Calculated properties

Ti at the Σ3 (112)[1-10] symmetric tilt grain boundary in bcc Mo (substituting on the most compressed Mo site, one solute atom per 0.73 nm²) was studied in r2SCAN (remark: this method missed its lab check), where its impurity segregation energy with respect to the substitutional position in bulk Mo (negative = attractive) equals 0.17 eV.